DFT-r2SCAN gives monoclinic Cu8O7 (Cm, No. 8) an avg. on-site spring constant k of Cu of 203 N/m and an avg. on-site spring constant k of O of 210 N/m.
r²SCAN+U gives tetragonal CrGeNbO6 (P42nm, No. 102) an avg. on-site spring constant k of Cr of 343 N/m, an avg. on-site spring constant k of Ge of 381 N/m, an avg. on-site spring constant k of Nb of 439 N/m and an avg. on-site spring constant k of O of 249 N/m.
r²SCAN+rVV10 predicts that triclinic Pt2VS6 (P-1, No. 2) has an avg. on-site spring constant k of Pt of 338 N/m, an avg. on-site spring constant k of V of 165 N/m and an avg. on-site spring constant k of S of 160 N/m.
DFT-r2SCAN predicts that rhombohedral RbDyO2 (R-3m, No. 166) has an avg. on-site spring constant k of Rb of 54 N/m, an avg. on-site spring constant k of Dy of 227 N/m and an avg. on-site spring constant k of O of 127 N/m.
r²SCAN+rVV10 predicts that H9Si3N (P-1) has an avg. on-site spring constant k of N of 447 N/m, an avg. on-site spring constant k of H of 118 N/m and an avg. on-site spring constant k of Si of 501 N/m.
DFT-r2SCAN gives D022 TaAl3 an avg. on-site spring constant k of Ta of 260 N/m and an avg. on-site spring constant k of Al of 143 N/m.
DFT-r2SCAN gives hexagonal TiAs (P63/mmc, No. 194) an avg. on-site spring constant k of Ti of 147 N/m and an avg. on-site spring constant k of As of 183 N/m.
DFT-r2SCAN gives rhombohedral In6WO12 (R-3, No. 148) an avg. on-site spring constant k of In of 254 N/m, an avg. on-site spring constant k of W of 523 N/m and an avg. on-site spring constant k of O of 204 N/m.
DFT-r2SCAN predicts that trigonal MgZn2F6 (P-31m, No. 162) has an avg. on-site spring constant k of Mg of 163 N/m, an avg. on-site spring constant k of Zn of 185 N/m and an avg. on-site spring constant k of F of 114 N/m.
r²SCAN+U+rVV10 predicts that monoclinic Mn5CrO12 (C2/m, No. 12) has an avg. on-site spring constant k of Mn of 458 N/m, an avg. on-site spring constant k of Cr of 389 N/m and an avg. on-site spring constant k of O of 247 N/m.
r²SCAN+rVV10 gives rhombohedral ordered CdTe0.25Se0.75 (R3m, No. 160) an avg. on-site spring constant k of Cd of 86 N/m, an avg. on-site spring constant k of Te of 119 N/m and an avg. on-site spring constant k of Se of 110 N/m.
r²SCAN+U gives hexagonal Ca5Cr3O12Cl (P63, No. 173) an avg. on-site spring constant k of Ca of 115 N/m, an avg. on-site spring constant k of Cr of 706 N/m, an avg. on-site spring constant k of Cl of 63 N/m and an avg. on-site spring constant k of O of 227 N/m.
DFT-r2SCAN gives MgRuO4 (P2/c) an avg. on-site spring constant k of Mg of 140 N/m, an avg. on-site spring constant k of Ru of 634 N/m and an avg. on-site spring constant k of O of 225 N/m.
DFT-r2SCAN predicts that cubic La4Rh3 (I-43d, No. 220) has an avg. on-site spring constant k of La of 67 N/m and an avg. on-site spring constant k of Rh of 33 N/m.
r²SCAN+rVV10 predicts that monoclinic TiSn6F16 (C2/c, No. 15) has an avg. on-site spring constant k of Ti of 473 N/m, an avg. on-site spring constant k of Sn of 150 N/m and an avg. on-site spring constant k of F of 94 N/m.
r²SCAN+U gives rhombohedral MnSnF6 (R-3, No. 148) an avg. on-site spring constant k of Mn of 164 N/m, an avg. on-site spring constant k of Sn of 565 N/m and an avg. on-site spring constant k of F of 131 N/m.
DFT-r2SCAN gives monoclinic AgIn(SO4)2 (C2/m, No. 12) an avg. on-site spring constant k of Ag of 43 N/m, an avg. on-site spring constant k of In of 268 N/m, an avg. on-site spring constant k of S of 1212 N/m and an avg. on-site spring constant k of O of 362 N/m.
DFT-r2SCAN predicts that tetragonal PrAu2Si2 (I4/mmm, No. 139) has an avg. on-site spring constant k of Pr of 98 N/m, an avg. on-site spring constant k of Au of 78 N/m and an avg. on-site spring constant k of Si of 134 N/m.
DFT-r2SCAN predicts that monoclinic Al2Si2O7 (C2/c, No. 15) has an avg. on-site spring constant k of Al of 388 N/m, an avg. on-site spring constant k of Si of 753 N/m and an avg. on-site spring constant k of O of 370 N/m.
DFT-r2SCAN gives tetragonal Zr3SiO8 (I-42m, No. 121) an avg. on-site spring constant k of Zr of 362 N/m, an avg. on-site spring constant k of Si of 602 N/m and an avg. on-site spring constant k of O of 258 N/m.
DFT-r2SCAN gives tetragonal Ag6CrSiO8 (I41/amd, No. 141) an avg. on-site spring constant k of Ag of 85 N/m, an avg. on-site spring constant k of Cr of 910 N/m, an avg. on-site spring constant k of Si of 622 N/m and an avg. on-site spring constant k of O of 244 N/m.
DFT-r2SCAN gives monoclinic YTiO3F (C2/m, No. 12) an avg. on-site spring constant k of Y of 245 N/m, an avg. on-site spring constant k of Ti of 383 N/m, an avg. on-site spring constant k of O of 221 N/m and an avg. on-site spring constant k of F of 84 N/m.
r²SCAN+rVV10 predicts that Cd4Te2SeS (I-42m) has an avg. on-site spring constant k of Cd of 83 N/m, an avg. on-site spring constant k of Te of 115 N/m, an avg. on-site spring constant k of Se of 105 N/m and an avg. on-site spring constant k of S of 112 N/m.
DFT-r2SCAN gives rhombohedral Ca2Ti7O16 (R-3, No. 148) an avg. on-site spring constant k of Ca of 126 N/m, an avg. on-site spring constant k of Ti of 318 N/m and an avg. on-site spring constant k of O of 219 N/m.
r²SCAN+U gives orthorhombic Ba2Fe2O5 (Imma, No. 74) an avg. on-site spring constant k of Ba of 124 N/m, an avg. on-site spring constant k of Fe of 261 N/m and an avg. on-site spring constant k of O of 149 N/m.
DFT-r2SCAN gives orthorhombic KIn(TeO3)2 (Pnma, No. 62) an avg. on-site spring constant k of K of 42 N/m, an avg. on-site spring constant k of In of 249 N/m, an avg. on-site spring constant k of Te of 512 N/m and an avg. on-site spring constant k of O of 210 N/m.
r²SCAN+rVV10 gives monoclinic MnIn2Se2S2 (C2, No. 5) an avg. on-site spring constant k of Mn of 107 N/m, an avg. on-site spring constant k of In of 152 N/m, an avg. on-site spring constant k of Se of 120 N/m and an avg. on-site spring constant k of S of 124 N/m.
r²SCAN+rVV10 predicts that hexagonal Rb2S2 (P-62m, No. 189) has an avg. on-site spring constant k of Rb of 35 N/m and an avg. on-site spring constant k of S of 98 N/m.
DFT-r2SCAN predicts that hexagonal BaSn3 (P63/mmc, No. 194) has an avg. on-site spring constant k of Ba of 44 N/m and an avg. on-site spring constant k of Sn of 56 N/m.
r²SCAN+U predicts that GdFeO3 (Pnma) has an avg. on-site spring constant k of Gd of 206 N/m, an avg. on-site spring constant k of Fe of 248 N/m and an avg. on-site spring constant k of O of 171 N/m.
r²SCAN+rVV10 gives orthorhombic ordered Ba0.75Sr0.25S (Cmmm, No. 65) an avg. on-site spring constant k of Ba of 79 N/m, an avg. on-site spring constant k of Sr of 66 N/m and an avg. on-site spring constant k of S of 66 N/m.
r²SCAN+rVV10 gives rhombohedral ordered Sr0.5Ca0.5Te (R-3m, No. 166) an avg. on-site spring constant k of Sr of 67 N/m, an avg. on-site spring constant k of Ca of 60 N/m and an avg. on-site spring constant k of Te of 71 N/m.